{"compound": "2-atom silver cluster on an unsupported MoS2 monolayer with one out of 16 upper-layer S atoms missing", "system": "most stable horizontal arrangement", "method": "r2SCAN+rVV10", "remark": "the flat form isn't level", "shortest Ag-Ag internuclear distance in the cluster [Å]": 2.68, "shortest distance to a surface S atom [Å]": 2.69, "overall charge state of the cluster from Bader charge analysis [e]": 0.25, "total Hirshfeld spin moment of the cluster [Bohr magnetons]": 0.7, "cluster/support interaction energy with the isolated cluster kept at its adsorbed geometry (positive for attraction) [eV]": 2.22}
{"compound": "AuGa", "space_group": "Pnma, No. 62", "system": "after r2SCAN structural relaxation, unit cell with b < a < c", "method": "r2SCAN", "ballistic-limit conductance per cross-sectional area, current crossing the (111) plane [×10¹⁵ S/m²]": 0.571}
{"compound": "AlH2Cp adsorbed on Al/Ir-terminated IrAl(110)", "method": "RPBE//rev-vdW-DF2", "remark": "the same calculation in rev-vdW-DF2 missed its lab check; a bond is so stretched that an adsorbate may be little more than its pieces", "formation energy (against AlH2Cp(g)) [eV]": -2.56, "formation energy w.r.t. Al(s) + CH4(g) + H2(g) [eV]": 4.60}
{"compound": "the reaction Al(CH3)(Cp)* → Al(CH3)* + (Cp)* on Al/Rh-terminated RhAl(110)", "method": "optB88-vdW//rev-vdW-DF2", "remark": "this method puts whole depositions too far uphill", "ΔE of reaction with adsorbates at infinite separation [eV]": -0.05}
{"compound": "α-cristobalite SiO2(101) with 4.9 single silanols per nm²", "system": "N atom (in BClH2N; bonded to 2 H and B; accepting an H bond from O, donating an H bond to O) of the adsorbed product of the step O-BCl2* + NH3 → O-BCl(NH2)* + HCl (earlier: BCl3 binds at O-H and loses Cl as HCl), coverage 0.61 per nm²", "method": "r2SCAN ΔSCF on r2SCAN+rVV10 geometries", "remark": "not checked against measurements; the product may have lower forms", "N 1s core-level shift with respect to N bound to 3 H atoms in gaseous NH3 [eV]": -0.43, "N 1s CLS in the initial-state approximation, relative to N bonded to 3 H in an isolated NH3 molecule [eV]": 1.29, "final-state term of ΔBE(N 1s) vs. gas-phase NH3 (reference N bonded to 3 H) [eV]": -1.72}
{"compound": "V atom inserted into amorphous SiO2", "system": "charge q = +2, EF − E_VBM = Eg/2, mean of the per-cell minimum-energy sites", "method": "r2SCAN", "remark": "not checked against measurements; a learned potential made the glass", "solution energy relative to bulk V [eV]": 2.02, "formation energy with μ_V set to the energy of an isolated V atom [eV]": -2.63}
{"compound": "bare Ru(0001)", "system": "ordered monolayer of the alcohol C18H38O (R-OH → RO* + ½ H2, R = octadecyl), 5.29 molecules per nm², 1 per cell", "method": "r2SCAN+rVV10 on rev-vdW-DF2 geometries", "remark": "this kind of calculation missed its lab check; such changes were mostly too negative", "ΔΦ [eV]": -2.10}
{"compound": "BH3* → BH2* + H* on Mo(110) already carrying 8.0 × 10¹⁴ O adatoms/cm²", "system": "lateral cell area: 1.12 nm²", "method": "harmonic transition-state theory on RPBE//rev-vdW-DF2", "remark": "any barrier to entering the layer is left out", "base-10 logarithm of the reaction probability per incident gas molecule at 300 °C, if not blocked by the layer": 0.0}
{"compound": "4-formula-unit SrTiO3 perovskite supercell with 1 Ba substituted for Sr", "system": "(111) film at 0% biaxial strain, space group Pm, pseudocubic axes a ≤ b ≤ c, single domain at 0 K and fixed strain", "method": "LDA", "remark": "the same calculation in r2SCAN+rVV10 missed its lab check; for one orientation of the dopants; seems to include a switch that may be irreversible; the cell is polar, so this may be a frozen ferroelectric's response; its symmetry isn't settled; omits the quantum motion that keeps real SrTiO3 non-polar", "out-of-plane εr between E = −1 and +1 MV/cm": 304, "P_ind normal to the film (E = 1 MV/cm, stiffer sense) [μC/cm2]": 19.44, "stored energy density U (E = 1 MV/cm, out of plane, stiffer polarity) [J/cm³]": 5.57}
{"compound": "abstraction MoO2Br2(g) + SiH3(g) → MoO2Br(g) + SiH3Br(g)", "method": "ωB97X-D3(BJ)", "distance between the Mo and Br atoms of the reacting bond in the first reactant [Å]": 2.38, "Mo-Br Mayer BO (reacting bond, reactant 1)": 1.03, "Hirshfeld charge of Mo in the first reactant [e]": 0.83}
{"compound": "gas-phase dissociation TeCl(OiPr)⁻ → TeCl⁻ + OiPr", "method": "ωB97M-V//ωB97X-D3(BJ)", "remark": "not checked against measurements", "D(0 K) [eV]": 1.91}
{"compound": "antipolar ZrO2, orthorhombic, SG 61 (Pbca)", "system": "on a (001) polar-phase template at -3% epitaxial strain, each phase in its own minimum-energy orientation", "method": "LDA", "remark": "not checked against measurements", "total energy relative to the ferroelectric orthorhombic (Pca2_1) film [meV per formula unit]": -90.1}
{"compound": "3C-SiC (F-43m) with B on 3.12% of the C sites (1.5×10²¹ cm⁻³)", "system": "periodic array of neutral dopants, at the undoped r2SCAN lattice, no spin-orbit coupling", "method": "LAK on r2SCAN geometries", "remark": "not checked against measurements; its carriers are neither clearly free nor bound; the valence band edge is ill-defined", "computed average energy above Ev of the dopant-induced gap band in the majority-spin channel [eV]": 0.11, "computed bottom of the majority-spin impurity band in the band gap, measured from the valence band maximum [eV]": -0.08, "computed height of the majority-spin in-gap dopant band top above the VB edge [eV]": 0.25, "majority-spin in-gap impurity band (IB) filling factor [%]": 85, "dopant (B) contribution to the spin-majority defect band in the gap [%]": 15, "weight of the majority-spin in-gap impurity band on the neighbors of B [%]": 15}
{"compound": "gas-phase dissociative electron attachment e⁻ + AsHPh → AsPh + H⁻", "method": "CCSD(T)//ωB97X-D3(BJ)", "remark": "not checked against measurements", "minimum energy thermochemically required for the reaction at 0 K [eV]": 2.17}
{"compound": "an O vacancy near the interface of ZrO2/SiO2 on Si(001)", "system": "2.2 Å into the amorphous SiO2 from interface 1, the upper (001) face of Si against SiO2, at a site bonded to 2 Si", "method": "r2SCAN", "remark": "one site in one model; one charge is only metastable; not converged with the cell's size; the same calculation in HSE06 missed its lab check", "+2/+1 trap level above the silicon valence band edge [eV]": -1.13, "+2/0 trap level above the silicon valence band edge [eV]": -1.12, "+1/0 trap level above the silicon valence band edge [eV]": -1.12}
{"compound": "a-InGaZnO4:H_i", "system": "mean across sites", "method": "HISS", "remark": "a learned potential made the glass; not checked against measurements; some of its traps are shallow in r2SCAN, and may ionise in a larger cell", "(+/-) defect level below the bottom of the conduction band [eV]": -0.41, "energy separation EC − ET for the +1/-1 transition, each charge state having made any downhill hop [eV]": -0.42}
{"compound": "amorphous multicomponent oxide with In, Ga and Zn cations in a mole ratio of 1:3:6", "system": "Zn atom (bonded to 4 O; 3.75 Å from the defect) at an O vacancy holding two H (charge +2; as one H on metal and a hydroxyl; the missing O was bonded to 1 Ga and 3 Zn; nearest metals Ga at 1.7 Å, Zn at 2.0 Å, Zn at 2.1 Å, Zn at 2.4 Å and Ga at 3.3 Å)", "method": "r2SCAN", "remark": "such values missed their lab check; a learned potential made the glass; includes a lasting rearrangement of the glass", "electric quadrupole interaction constant C_Q(⁶⁷Zn) [MHz]": 25.7, "EFG tensor asymmetry": 0.66}
{"compound": "bare CoSi2(111), ending in a Si-Co-Si trilayer", "system": "F atom (bonded to Si of the surface) of reacted CF2 (split into CF (on Co and Si) and F (on Si)), coverage 0.91 per nm²", "method": "r2SCAN ΔSCF on r2SCAN+rVV10 geometries", "remark": "its lab check passed, but had no case like this; other products may be lower", "binding energy Eb of the fluorine 1s level with respect to the Fermi energy after calibration to one experimental line [eV]": 685.11}
{"compound": "gas-phase proton-transfer reaction SiH2Cl2 + HI → SiH2ClI + HCl", "method": "ωB97M-V//ωB97X-D3(BJ)", "enthalpy change from reactants to products at 298 K [kJ mol⁻¹]": 18.9, "Gibbs free energy of reaction at 100 °C and 1 bar [kJ mol⁻¹]": 16.7, "Gibbs free energy of reaction at 200 °C and 1 bar [kJ mol⁻¹]": 16.2, "Gibbs free energy of reaction at 300 °C and 1 bar [kJ mol⁻¹]": 15.6, "Gibbs free energy of reaction at 400 °C and 1 bar [kJ mol⁻¹]": 15.0}
{"compound": "beta-Si3N4", "space_group": "P63/m", "system": "Sb on N's site, on the N site with 3 Si neighbours at a mean 1.74 Å, net spin 1 μB at charge +1 and 0 μB at charge 0", "method": "r2SCAN", "remark": "it has rearranged away from the named sites; one charge is never the lowest (negative U); this method missed its lab check", "(+/0) defect level above the top of the valence band [eV]": 1.27, "(+/0) defect level below the bottom of the conduction band [eV]": 3.72}
{"compound": "perovskite SrHfO3 with 1 substitutional Sr_Hf and 1 V_O in 8 formula units", "system": "minimum-energy configuration among those sampled, fully optimized, P1 symmetry, a ≤ b ≤ c in pseudocubic notation", "method": "LDA", "remark": "not checked against measurements; includes local shifts around the defects", "average polar displacement of Hf along a [Å]": 0.057, "mean Hf polar displacement along the b axis [Å]": 0.017, "average c-axis polar displacement of hafnium atoms [Å]": 0.034, "ionic dipole moment per unit volume from formal charges [μC/cm2]": 12.2}
{"compound": "reaction Al(C2H5)2(Cp)* → Al(C2H5)(Cp)* + C2H5* on Al/Ni-terminated NiAl(110)", "method": "harmonic transition-state theory on r2SCAN+rVV10//rev-vdW-DF2", "remark": "the same calculation in rev-vdW-DF2 missed its lab check on barriers", "log10 of the forward rate constant in s⁻¹ at 200 °C": 6.5, "log10 of the forward rate constant in s⁻¹ at 300 °C": 7.6, "log10 of the forward rate constant in s⁻¹ at 400 °C": 8.5, "log10 of the reverse rate constant in s⁻¹ at 300 °C, per site at unit coverages": 9.4, "log10 of the fraction of gas-phase collisions with the surface that lead to reaction at 300 °C": 0.0}
{"compound": "Al3Sc (scandium trialuminide)", "space_group": "Pm-3m, No. 221", "system": "isolated 1.02 nm thick (100) slab, 5-atomic-layer slab, Al termination on both surfaces, ordered Cl overlayer adsorbed on the upper one at a coverage of 6 atoms/nm²", "method": "r2SCAN", "Cl height above the topmost atom of the film [Å]": 1.91, "shortest Cl–Al adsorbate–substrate distance [Å]": 2.39}
{"compound": "rock-salt magnesia", "system": "Pd interstitial", "method": "r2SCAN with HSE06 band edges", "remark": "a lower state may be missing", "most positive thermodynamically stable charge state [e]": 3, "lower end of the stable charge-state range [e]": 0.00}